First-principles data

We ran r2SCAN on Be2Cd2SeTe3 (Fmm2) and found that its heat of formation is -0.5 eV per atom.

We ran r2SCAN on LiVPtZn (F-43m) (remark: doubtful: the gap is so narrow that the bands may be inverted) and found that its me* is 0.40 m₀.

We ran PBEsol on WIr2In (P4/mmm) and found that its incompressibility is 254 GPa.

When rhombohedral Sb (R-3m) (+3% biaxial strain in the (10-10) plane) is calculated with r2SCAN, the lattice parameter c is 11.97 Å, the theoretical density is 6.160 g/cm^3, the mean NN distance is 2.901 Å, the min. Sb–1NN distance is 2.901 Å, the maximum first-shell bond length around antimony is 3.556 Å and the strain perpendicular to the (10-10) plane is -2.045 %. As measured, unstrained Sb (arsenic structure, R-3m) has a = 4.31, c = 11.279 Å (299 K, X-ray diffraction). As measured, unstrained Sb (hexagonal, R-3m) has a density of 6.684 g/cm³ (298 K).